First-principles data

Formula & Symmetry & System & Method & Remark & Result \\
\hline
rhombohedral CuF6Pt & R-3, #148 & - & PBEsol+DMFT & - & largest long-lived d-shell local moment in the paramagnetic state 0.950 Bohr magnetons; largest instantaneous d-shell magnetic moment 0.985 Bohr magnetons \\
orthorhombic BNi & Cmcm, #63 & - & PBEsol+DMFT & - & largest long-lived d-shell local moment in the paramagnetic state 0.037 Bohr magnetons; largest instantaneous d-shell magnetic moment 1.054 Bohr magnetons; QP mass enhancement 1.168 \\
rhombohedral AuLaPd2 & R3m, #160 & on the lattice of LaAuCu2 & PBEsol+DMFT & - & largest long-lived d-shell local moment in the paramagnetic state 0.023 Bohr magnetons; largest instantaneous d-shell magnetic moment 0.681 Bohr magnetons; QP mass enhancement 1.016 \\
tetragonal AgTi2 & I4/mmm, #139 & - & PBEsol+DMFT & - & largest long-lived d-shell local moment in the paramagnetic state 0.113 Bohr magnetons; largest instantaneous d-shell magnetic moment 1.679 Bohr magnetons; QP mass enhancement 1.174 \\
rhombohedral Cr3N2 & R-3m, #166 & -1.6% uniaxial strain along [1-100] & PBEsol+DMFT & - & largest long-lived d-shell local moment in the paramagnetic state 0.287 Bohr magnetons; largest instantaneous d-shell magnetic moment 1.953 Bohr magnetons; QP mass enhancement 1.385 \\
D03 Fe3Si & - & -2.4% uniaxial strain along [001], other dimensions held & PBEsol+DMFT & - & largest long-lived d-shell local moment in the paramagnetic state 2.316 Bohr magnetons; largest instantaneous d-shell magnetic moment 2.590 Bohr magnetons \\
cubic MnOSn3 & Pm-3m, #221 & - & PBEsol+DMFT & - & largest long-lived d-shell local moment in the paramagnetic state 3.894 Bohr magnetons; largest instantaneous d-shell magnetic moment 3.958 Bohr magnetons \\
orthorhombic Mn2OsSi & Pmmm, #47 & +2.4% biaxial strain in the (100) plane, other dimensions held & PBEsol+DMFT & - & largest long-lived d-shell local moment in the paramagnetic state 2.753 Bohr magnetons; largest instantaneous d-shell magnetic moment 3.087 Bohr magnetons \\
Au3Pd2In & P-6m2 & - & PBEsol+DMFT & - & largest long-lived d-shell local moment in the paramagnetic state 0.006 Bohr magnetons; largest instantaneous d-shell magnetic moment 0.632 Bohr magnetons; QP mass enhancement 1.013 \\
L12 Pd3Ti & Pm-3m, #221 & - & PBEsol+DMFT & - & largest long-lived d-shell local moment in the paramagnetic state 0.206 Bohr magnetons; largest instantaneous d-shell magnetic moment 1.603 Bohr magnetons; QP mass enhancement 1.225 \\
tetragonal CoPd2Pt2 & I4mm, #107 & on the lattice of CoPt2Ni2 & PBEsol+DMFT & - & largest long-lived d-shell local moment in the paramagnetic state 1.098 Bohr magnetons; largest instantaneous d-shell magnetic moment 1.706 Bohr magnetons; QP mass enhancement 1.937 \\
rhombohedral PtTi4 & R-3m, #166 & on the lattice of V4Pt & PBEsol+DMFT & - & largest long-lived d-shell local moment in the paramagnetic state 0.210 Bohr magnetons; largest instantaneous d-shell magnetic moment 1.681 Bohr magnetons; QP mass enhancement 1.192 \\
orthorhombic AuPt3Ru2V2 & Fmmm, #69 & - & PBEsol+DMFT & - & largest long-lived d-shell local moment in the paramagnetic state 0.553 Bohr magnetons; largest instantaneous d-shell magnetic moment 1.942 Bohr magnetons; QP mass enhancement 1.356 \\
cubic Cr3Si & Fm-3m, #225 & -0.8% uniaxial strain along [001] & PBEsol+DMFT & - & largest long-lived d-shell local moment in the paramagnetic state 0.621 Bohr magnetons; largest instantaneous d-shell magnetic moment 2.103 Bohr magnetons; QP mass enhancement 1.625 \\
cubic Mn7Pd & Fm-3m, #225 & -3% biaxial strain in the (001) plane & PBEsol+DMFT & - & largest long-lived d-shell local moment in the paramagnetic state 1.016 Bohr magnetons; largest instantaneous d-shell magnetic moment 2.296 Bohr magnetons; QP mass enhancement 2.160 \\
FeCo2Ga & Fm-3m & - & PBEsol+DMFT & - & largest long-lived d-shell local moment in the paramagnetic state 2.603 Bohr magnetons; largest instantaneous d-shell magnetic moment 2.803 Bohr magnetons \\
V2AlC & R-3m & - & PBEsol+DMFT & - & largest long-lived d-shell local moment in the paramagnetic state 0.214 Bohr magnetons; largest instantaneous d-shell magnetic moment 1.802 Bohr magnetons; QP mass enhancement 1.250 \\
tetragonal AlCaRh2Si & I4mm, #107 & at 5 GPa & PBEsol+DMFT & - & largest long-lived d-shell local moment in the paramagnetic state 0.022 Bohr magnetons; largest instantaneous d-shell magnetic moment 1.106 Bohr magnetons; QP mass enhancement 1.031 \\
tetragonal CaGePRu2 & I4mm, #107 & - & PBEsol+DMFT & - & largest long-lived d-shell local moment in the paramagnetic state 0.046 Bohr magnetons; largest instantaneous d-shell magnetic moment 1.419 Bohr magnetons; QP mass enhancement 1.107 \\
monoclinic Co2Fe3 & C2/m, #12 & - & PBEsol+DMFT & - & largest long-lived d-shell local moment in the paramagnetic state 1.999 Bohr magnetons; largest instantaneous d-shell magnetic moment 2.460 Bohr magnetons \\
L10 PtV & - & +1.5% biaxial strain in the (100) plane & PBEsol+DMFT & - & largest long-lived d-shell local moment in the paramagnetic state 0.399 Bohr magnetons; largest instantaneous d-shell magnetic moment 1.962 Bohr magnetons; QP mass enhancement 1.426 \\
monoclinic GeNbPt & P2_1/m, #11 & - & PBEsol+DMFT & - & largest long-lived d-shell local moment in the paramagnetic state 0.082 Bohr magnetons; largest instantaneous d-shell magnetic moment 1.700 Bohr magnetons; QP mass enhancement 1.062 \\
tetragonal Ir2PtTi3 & P4/mmm, #123 & -1.2% biaxial strain in the (001) plane & PBEsol+DMFT & - & largest long-lived d-shell local moment in the paramagnetic state 0.228 Bohr magnetons; largest instantaneous d-shell magnetic moment 1.600 Bohr magnetons; QP mass enhancement 1.188 \\
tetragonal CGe2Mo2Sr & P4/mmm, #123 & - & PBEsol+DMFT & - & largest long-lived d-shell local moment in the paramagnetic state 0.222 Bohr magnetons; largest instantaneous d-shell magnetic moment 1.741 Bohr magnetons; QP mass enhancement 1.179 \\
cubic Co2GaV & Fm-3m, #225 & - & PBEsol+DMFT & - & largest long-lived d-shell local moment in the paramagnetic state 0.577 Bohr magnetons; largest instantaneous d-shell magnetic moment 1.830 Bohr magnetons; QP mass enhancement 2.012 \\
tetragonal Al3Ru4W & I4/mmm, #139 & - & PBEsol+DMFT & - & largest long-lived d-shell local moment in the paramagnetic state 0.054 Bohr magnetons; largest instantaneous d-shell magnetic moment 1.420 Bohr magnetons; QP mass enhancement 1.102 \\
NiAs-type AsTi & - & at 6 GPa & PBEsol+DMFT & - & largest long-lived d-shell local moment in the paramagnetic state 0.189 Bohr magnetons; largest instantaneous d-shell magnetic moment 1.606 Bohr magnetons; QP mass enhancement 1.220 \\
Sc2TaNbGe2 & P-4m2 & - & PBEsol+DMFT & - & largest long-lived d-shell local moment in the paramagnetic state 0.098 Bohr magnetons; largest instantaneous d-shell magnetic moment 1.704 Bohr magnetons; QP mass enhancement 1.018 \\
cubic Ba2MnO6Te & Fm-3m, #225 & -0.75% biaxial strain in the (001) plane & PBEsol+DMFT & not the ground state & largest long-lived d-shell local moment in the paramagnetic state 4.800 Bohr magnetons; largest instantaneous d-shell magnetic moment 4.821 Bohr magnetons \\
tetragonal MnV4W & I-4m2, #119 & - & PBEsol+DMFT & - & largest long-lived d-shell local moment in the paramagnetic state 2.450 Bohr magnetons; largest instantaneous d-shell magnetic moment 3.054 Bohr magnetons \\
Sr2MnWO6 & I4/m & - & PBEsol+DMFT & not the ground state & largest long-lived d-shell local moment in the paramagnetic state 4.776 Bohr magnetons; largest instantaneous d-shell magnetic moment 4.799 Bohr magnetons \\
HfZrMoTe6 & P3m1 & - & PBEsol+DMFT & - & largest long-lived d-shell local moment in the paramagnetic state 0.725 Bohr magnetons; largest instantaneous d-shell magnetic moment 2.032 Bohr magnetons; QP mass enhancement 1.297 \\